Simulation summary

hcp cobalt, Ru_Co defect by RPBE => on-site magnetic moment of the solute 0.5 Bohr magnetons, ΔM_tot (defective minus pristine cell) -1.4 Bohr magnetons